Calculations on Si lattice sites left vacant at random in dicobalt silicide (Co2Si) in Pnma (12.0 per 100 lattice sites, i.e. 36% of the Si sublattice, ferromagnetic initialization, static lattice, directionally averaged) with r2SCAN + Kubo-Greenwood on PBEsol geometries (remark: may be somewhat high, as the method gives the perfect crystal a resistivity too; unreliable and perhaps mostly an artifact, as the method gives even the perfect crystal a sizable resistivity; the host has few or slow carriers, so it may be off severalfold; any ferromagnetism of this host is weak, and may not be real; the lattice partly rebuilt itself on relaxing; a cell changed shape, which a film might not allow; not fully relaxed; this functional tends to overestimate metals' moments) yield a residual electrical resistivity of the up-spin subband alone (initial moments taken as spin up) of 160 uOhm cm and a ρ0↓ (↓ = spin antiparallel to the starting moments) of 450 uOhm cm.
With DFT (r2SCAN), we obtain for Sn migration by the vacancy mechanism in Nb2N in P-31m (on Nb's site, paired with a vacancy of Nb, rich limits set by the pure elements or spontaneous vacancies, ignoring other compounds) (remark: this method missed its lab check; diffusion in real samples may be far faster) a diffusion activation energy at the equilibrium vacancy concentration under Nb-rich conditions of 5.79 eV and a diffusion activation energy at the equilibrium vacancy concentration under N-rich conditions of 4.22 eV.
Calculations on (001)-oriented polar orthorhombic Hf0.5Zr0.5O2 (space group Pca2_1) between short-circuited tantalum-terminated TaC(111) electrodes (8 cation planes thick, ordered alloy, rock-salt TaC strained to fit the film, abrupt single-domain model, polarization counted from cubic fluorite, polarized from bottom to top, with one O moved from the film's outermost layer into the electrode at the bottom interface, one per 79 Å², neutral cell) with PBEsol with a finer k-mesh on r2SCAN+rVV10 geometries (remark: the same calculation in r2SCAN+rVV10 missed its lab check) yield an energy to transfer that O atom into the electrode of 7.00 eV.
Calculations on solid C3H6NSb (SMILES [CH3][Sb]([CH3])[C]#N) (molecular crystal, space group C2/c, 4 formula units per primitive cell) with PBE0-D4//rev-vdW-DF2 (remark: the same calculation in rev-vdW-DF2 missed its lab check on differences between like compounds) yield a static sublimation energy without vibrational contributions of 87.4 kJ/mol, a molar sublimation enthalpy Δ_subH_m(298 K) of 82.9 kJ/mol and a D4 dispersion correction to the static sublimation energy of 59.3 kJ/mol.
Calculations on the aqueous cleavage of the Si-N bond of Si(NH2)3-NH2 (a cluster model of silicon nitride) by HF (2 further explicit waters, etchant at 1 mol/L, associative path) with ωB97M-V/C-PCM//B3LYP-D4 (remark: this method missed its lab check) yield a G(reactant complex) − G(separated reactants) at 25 °C of 12.8 kJ/mol, a Gibbs free energy change at 25 °C from the separated reactants to transition state 1 (Si-F bond-forming step) of 18.3 kJ/mol, a free energy of intermediate 1 (adduct) at 25 °C with respect to the separated reactants of -35.7 kJ/mol, a ΔG(IM2) relative to isolated reactants (adduct, T = 25 °C) of -35.4 kJ/mol, a G(TS2) − G(separated reactants) for the Si–N bond-breaking step at 25 °C of -24.6 kJ/mol and a Gibbs free energy change from the separated reactants to the product complex at 25 °C of -85.0 kJ/mol.
With hybrid DFT (HSE06), we obtain for a defect pair of a lanthanum dopant on a zirconium site and a nitrogen dopant on an oxygen site in zircon (ZrSiO4) (charge +1, spin 1/2, about C1 symmetry, nucleus: Zr with 8 O at 2.08 to 2.33 Å, 4.25 Å from the atom with the most spin) (remark: a lower, rearranged state exists; the isotropic part is numerically unsure by about 3 MHz; the isotropic part lacks core polarization) an A(⁹¹Zr) principal value (smallest in magnitude) of -8.71 MHz, an intermediate-magnitude principal value of the ⁹¹Zr hyperfine tensor of -8.76 MHz and a zirconium-91 principal hyperfine coupling (largest in magnitude) of -15.9 MHz.
Calculations on the reaction Si-O + H2 → Si-H + H-O of one molecule with one Si-O bond in densified vitreous SiO2 (one scissile bond of 1.65 Å selected for a low-lying transition state, with 4 O around the target Si and 2 Si around the leaving O, whose other bond is at 123° to it) with r2SCAN on r2SCAN+rVV10 geometries (remark: the same calculation in r2SCAN+rVV10 missed its lab check on reaction energies; the glass is a bond-switching model) yield an E(product) − E(empty glass) − E(free molecule) of 0.38 eV.
Calculations on the gas-phase formation of B(OH)3 and CH4 from B(CH3)(OH)2 and H2O by protonolysis with ωB97X-D3(BJ) yield a ΔS_rxn at 298 K and 1 bar of -30.0 J/(mol K) and a ΣZPE(products) − ΣZPE(reactants) of 4.2 kJ/mol.
With r2SCAN+rVV10, we obtain for the reaction Si-O + H2S → Si-SH + H-O of one molecule with one Si-O bond in carbon-doped oxide (SiCOH) with one CH3 per Si (amorphous Si22C22O33H66 model) (for one 1.64 Å Si–O bond selected for low transition-state energy, attacked Si coordinated by 3 O and 1 C, leaving O by 2 Si, Si–O–Si angle 127°) (remark: this method missed its lab check on reaction energies; the glass is a bond-switching model) an E(product) − E(empty glass) − E(free molecule) of 0.51 eV.
Calculations on S-substitutional Sb in freestanding ML 1T-ZrS2 with rev-vdW-DF2 (remark: such values missed their lab check) yield a (+1/+2) defect level above the top of the valence band of 0.45 eV, a (+1/+2) defect level below the bottom of the conduction band of 0.68 eV, a position of the +2/+1 defect transition level relative to E_vac of -6.14 eV, a (0/+1) defect level above the top of the valence band of 0.65 eV, a (0/+1) defect level below the bottom of the conduction band of 0.49 eV and a position of the +1/0 defect transition level relative to E_vac of -5.95 eV.
Calculations on Zn0.67Mg0.33O (wurtzite), Sn content 4.17% of cation sites, compensating cation vacancies 4.17% of cation sites (zero pressure, single Zn28Mg16Sn2O48 SQS realization, lowest switching path found with all atoms free to move independently, 48 f.u.) with HSE06 on r2SCAN+rVV10 geometries yield a theoretical band gap Eg (at the transition state) of 3.27 eV.
With r2SCAN+rVV10//rev-vdW-DF2, we obtain for the elementary step (CH3)2NNH2* → CH3N(CH2)NH2* + H* over Mo(110) in the presence of 1.7 adsorbed PhEt molecules per nm² (1.75 nm² cell, PhEt: ethylbenzene) (remark: the same calculation in rev-vdW-DF2 missed its lab check on clean surfaces' barriers; the search may have missed a lower arrangement of the layer) a forward barrier Ea,fwd, referenced to the adsorbed reactant of 0.35 eV.
Calculations on the reaction Te (adatom) + P (top layer) → Te (top layer) + P (adatom) (an adatom's exchange into the top layer) on bare GaP(110) (surface cell area 1.25 nm²) with transition-state theory on ωB97M-V//r2SCAN+rVV10 (remark: not checked against measurements) yield a log10 of the rate constant in s⁻¹ at 400 °C of 4.0, a log10 of the rate constant in s⁻¹ at 550 °C of 5.6 and a log10 of the rate constant in s⁻¹ at 700 °C of 6.8.
Calculations on a copper dopant on a boron site in c-boron nitride (charge 0, spin 1, about C2v symmetry, nucleus: N with 4 B at 1.54 to 1.57 Å, 3.93 Å from the atom with the most spin, mean of 4 alike) with r2SCAN on HSE06 geometries yield a ¹⁴N nuclear quadrupole coupling constant of -0.25 MHz and a spin density integrated over the atom's Voronoi cell of 0.017 electrons.
With binary-encounter-Bethe (BEB) theory on Hartree-Fock orbitals with an ωB97M-V threshold, we obtain for gaseous SeMe(OtBu) (name: (tert-butoxo)(methyl)selenium) (remark: this method missed its lab check) a maximum of the total ionization cross section σ_ion(E) for electron collisions of 18.7 Å².
With HSE06 on r2SCAN+rVV10 geometries, we obtain for monoclinic (P21/c) Hf0.5Zr0.5O2 with N on 3.12% of the anion sites and compensating vacancies on 1.56% of the O sites (clamped to the polar phase's (111) plane at +2% biaxial strain, in its own lowest orientation, one quasi-random Hf16Zr16O61N2 cell) (remark: not checked against measurements) a shift of the highest occupied level from its position in the polar Pca2_1 film, using anion alignment of 0.01 eV and a conduction band edge relative to that of the polar Pca21 film, with levels aligned at the anions of 0.07 eV.
Calculations on a •N≡Ga3 dangling bond with an added F, near the interface of HfO2 on GaN(0001) (1.2 Å deep in GaN, interface 2, N-face (000-1) GaN/HfO2) with HISS (remark: one site in one model; a lower structure may be missing; the passivant doesn't stay bonded at the defect; the defect moves or rebonds away from this site; its depth differs with its charge; the same calculation in HSE06 missed its lab check) yield a Fermi level position above the GaN VBM where the stable charge state changes between -1 and -2 of 1.85 eV.
With DD-r2SCAN, we obtain for a defect pair of a gallium dopant on an indium site and an indium vacancy in bixbyite diindium trioxide (In sites with 6 O ligands, mean bond length 2.19 Å, and 6 O ligands, mean bond length 2.19 Å, net spin moment 1 μB when the charge is -2 and 0 μB when it is -3, metastable geometry at charge -3) (remark: one charge is never the lowest (negative U)) a (-3/-2) defect level above the top of the valence band of 2.74 eV and a (-3/-2) defect level below the bottom of the conduction band of 0.78 eV.
With DFT-PBEsol, we obtain for a single Ag adatom on Au(111) under 3% of biaxial tension (remark: not checked against measurements) a hopping diffusion barrier E_hop along the lowest-barrier direction of 0.110 eV.
Calculations on an O atom (neighbours Ga at 1.93 Å (which has 5 O), Ga at 1.95 Å (4 O), Zn at 2.01 Å (4 O), Zn at 2.22 Å (4 O); 2.64 Å from the defect) at an O vacancy (charge 0; the missing O was bonded to 1 Ga and 3 Zn; nearest metals Zn at 1.4 Å, Zn at 1.8 Å, Zn at 2.1 Å, Ga at 2.2 Å and Ga at 3.5 Å) in Ga-Zn-O in the amorphous phase (Ga:Zn at. ratio 1:1) (broadening width 1 eV, energies corrected to reproduce the experimental peak in ZnO) with r2SCAN with a full core hole (remark: not checked against measurements; a learned potential made the glass) yield an O K-edge σ_abs at peak 1 of 3 of 1.18 Mb, an O K-edge XANES peak height (absolute cross section, 2nd of 3 peaks) of 0.60 Mb and a peak absorption cross section σ_peak at the oxygen K edge (3rd peak out of 3) of 0.75 Mb.
Calculations on an iridium dopant on a titanium site in tetragonal strontium titanium trioxide (charge +2, spin 3/2, about C1 symmetry, nucleus: O with 1 Ir at 1.89 Å, 1 Ti at 2.12 Å and 2 Sr at 2.67 to 2.77 Å, 1.89 Å from the atom with the most spin, mean of 2 alike) with DD-PBE0 on HSE06 geometries (remark: some of the distortion may be the host's own) yield an isotropic ¹⁷O HFCC of -4.37 MHz, an electron–nuclear dipolar coupling constant T for ¹⁷O (A∥ = A_iso + 2T) of 6.28 MHz, a ¹⁷O nuclear quadrupole coupling e²Qq/h of -5.07 MHz and a spin density integrated over the atom's Voronoi cell of 0.226 electrons.
With harmonic transition-state theory on optB88-vdW//rev-vdW-DF2, we obtain for the reaction SiCl4* → SiCl3* + Cl* on Si-terminated tetragonal MoSi2(112) precovered with 8.1 CO per nm² (1.24 nm² surface supercell) (remark: the same calculation in rev-vdW-DF2 missed its lab check on clean surfaces' barriers; the surface itself rearranges; the layer rearranges into a lower form than its reference; an adsorbed state may be short-lived; the layer has a lower arrangement that the search missed; counts from the reactant's rearranged layer; the top may be too high, as its layer is in a higher form than the reactant's; may include a further rebuilding of the surface; may be too fast, as any rise to the separated fragments isn't counted) a log10 of the forward rate coefficient in s⁻¹ at 200 °C of 0.5, a log10 of the forward rate coefficient in s⁻¹ at 300 °C of 2.5 and a log10 of the forward rate coefficient in s⁻¹ at 400 °C of 3.9.
Calculations on a defect pair of a sulfur dopant on an oxygen site and an interstitial hydrogen atom in m-hafnium(IV) oxide (most stable configuration of each charge state) with hybrid DFT (HSE06) (remark: not checked against measurements) yield a lowest principal elastic dipole moment at charge -1 and EF = Ev (positive sign: defect expands the lattice) of -0.3 eV, an elastic dipole tensor, middle principal component, q = -1, EF at VBM, positive if the defect expands the lattice of 11.0 eV and an elastic dipole tensor, max. principal value (q = -1, EF at VBM, > 0 for expansion) of 21.7 eV.
Calculations on an unsupported (10-10) film with a thickness of 0.8 nm, made of Pd2Al3 in P-3m1 (7 atomic layers thick, Al-terminated top and bottom, current in the [1-210] direction at 300 K) with PBEsol + non-self-consistent spin-orbit coupling on rescaled r2SCAN geometries (remark: not checked against measurements) yield a Sharvin conductance per width GSh/W at a Fermi-level offset of -0.2 eV of 4.16 G₀/nm, a Sharvin conductance per width GSh/W at a Fermi-level offset of -0.1 eV of 4.30 G₀/nm, a Sharvin conductance per width GSh/W at a Fermi-level offset of +0.1 eV of 4.90 G₀/nm and a Sharvin conductance per width GSh/W at a Fermi-level offset of +0.2 eV of 6.11 G₀/nm.
With HSE06 + one-dimensional multiphonon theory, we obtain for an oxygen vacancy in wurtzite beryllium monoxide in P63mc (overall spin moment 1 μB when the defect charge is -1, 0 μB when it is -2) (remark: one charge is never the lowest (negative U); such values missed their lab check badly, and real capture can be far faster) a direct multiphonon electron capture cross-section at 300 K, charge state -1 of 1.8e-20 cm², a direct multiphonon electron capture cross-section at 150 K, charge state -1 of 3.7e-22 cm², a direct multiphonon electron capture cross-section at 450 K, charge state -1 of 1.5e-19 cm², a direct multiphonon rate coefficient for electron capture at T = 300 K into the defect with initial charge q = -1 of 2.8e-13 cm³/s and a thermal activation energy of σn near 300 K, electron capture at q = -1 of 0.14 eV.
Calculations on an O vacancy near the interface of amorphous SiO2 on monolayer MoS2 (4.5 Å into the amorphous SiO2 from interface 1, total charge +1, reaction: Si-H-Si → Si-Si + H on a nearby anion) with r2SCAN+rVV10 (remark: one path at one site in one model; the products have a lower arrangement; not checked against measurements) yield a reverse barrier of 1.50 eV and an energy change of the reaction (products minus reactants) of 0.57 eV.
With hybrid DFT (HSE06), we obtain for a defect pair of an arsenic substitutional and a tellurium substitutional in elemental silicon-I (overall spin moment 1 μB when the defect charge is +2, 0 μB when it is +1) (remark: it has rearranged away from the named sites; the pair isn't bound at some charges) a generalized coordinate change ΔQ, charge states +2/+1 of 6.17 amu^½ Å and a max. atomic displacement, +2/+1 of 0.65 Å.
With LAK on r2SCAN geometries, we obtain for an O atom (bonded to 2 In and 3 Zn; 2.96 Å from the defect) at interstitial H (charge -1; as H on metal; nearest metals In at 1.8 Å, Zn at 2.7 Å, In at 2.8 Å, Zn at 2.9 Å and Zn at 2.9 Å) in In-Zn-O in the amorphous phase (In:Zn at. ratio 1:5) (remark: such values missed their lab check; a learned potential made the glass; usually not the lowest form at this charge; includes a lasting rearrangement of the glass) a NQCC C_Q for ¹⁷O of 1.83 MHz.
With r2SCAN+rVV10, we obtain for Sn-substituted Pbca Hf0.5Zr0.5O2 (antipolar orthorhombic), Sn/(all cations) = 6.25% (in-plane cell vectors of the polar phase's (111) plane scaled by +2% biaxial strain, own orientation of lowest energy, one special quasi-random Hf15Zr15Sn2O64 cell) (remark: not checked against measurements) a theoretical band gap Eg (counting any defect levels) of 4.14 eV.
With r2SCAN+rVV10, we obtain for polar orthorhombic (Pca21) ZrO2 with Sc on 3.12% of the cation sites and H on 1.56% of the anion sites (stress-free, one quasi-random Zr31ScO63H cell) a volume per cation of 33.85 Å³ and an average anion off-centering along the polar direction, relative to the fluorite sites of 0.286 Å.
Calculations on [Y(C6H4O7)(H2O)5]⁻ dissolved in water (dodecahedral, singlet, ligand bound by 1 alcohol O and 2 carboxyl O; ligand, in any protonation state: citrate) with B3LYP-D4/C-PCM with no outer waters yield an O-H bond distance (most positive H) of 0.970 Å, a zero point energy EZP of 590.9 kJ/mol and a CN_Y of 8.
With HSE06+rVV10 on r2SCAN+rVV10 geometries, we obtain for one Ga atom on free-standing monolayer 1H-MoSe2 with O in place of one Se of the upper face (remark: the same calculation in r2SCAN+rVV10 missed its lab check) an Eb at the lowest-energy site, relative to the free atom (positive = bound) of 1.98 eV, a saddle-point energy for passing through, measured from the free-atom limit of 1.40 eV, a relative energy of the deepest site (zero: adatom on pristine sheet) of -0.64 eV and a transition-state energy for passing through the sheet, relative to an adatom on the pristine sheet of 2.74 eV.